Simulation summary

Crystal; Space group; Method; net magnetization [μ_B/atom]
Na2Ni(CO3)2; No. 148; r²SCAN+U; 0.00
K2UPuO6; Fm-3m; DFT-r2SCAN; 0.40
AgNiInF6; No. 163; r²SCAN+U; 0.00
Ti2Pt2GaAl; No. 187; DFT-r2SCAN; 0.00